Simulation summary

crystal, symmetry, system, functional, remark, result
ScIn2AlO6, R3, "+2.4% (0001) biaxial strain, out-of-plane dimension fixed", DFT-PBEsol, -, "energy relative to the unstrained structure 18.02 meV atom⁻¹; average in-plane normal stress (+ tensile, − compressive) 10.39 GPa"
HfV, Pm-3m, -, DFT-PBEsol, not the ground state; doubtful, mean atomic volume 17.3 A^3/atom
PdPtZn2, P4/mmm, -, DFT-r2SCAN, -, density of states within about 0.2 eV of the Fermi energy 0.301 states/eV per atom; average Fermi velocity 8.223 10⁵ m/s
Rb6AuCuO2, P-6m2, (0001) in-plane biaxial strain of +3.6%, PET-MAD-S 1.6 (machine-learned potential), -, "energy relative to the unstrained structure 5.338 meV atom⁻¹; average in-plane normal stress (+ tensile, − compressive) 0.628 GPa"